Computed values

Ru(dmpd)2 adsorbed on Ru(0001) precovered with 10.1 H per nm², 1.59 nm² cell, dmpd: 2,4-dimethylpentadienyl by rev-vdW-DF2 (remark: the search may have missed a lower arrangement of the layer) → adsorption-induced work function change -1.22 eV
Mo(cyclo[CCHCHCHCH])Cp on the Mo(111) surface by rev-vdW-DF2 (remark: an adsorbate's ring lies on the surface, and has nearly left its metal) → adsorption-induced work function change at a coverage of one adsorbate per 1.55 nm² -0.45 eV
CH3NCH2 adsorbed on the Al-terminated Al3Ta(110) surface precovered with 17.2 Al atoms/nm², A = 1.4 nm² by rev-vdW-DF2 (remark: the surface itself rearranges) → adsorption-induced work function change -0.28 eV, highest harmonic vibrational frequency of the adsorbate 2984 1/cm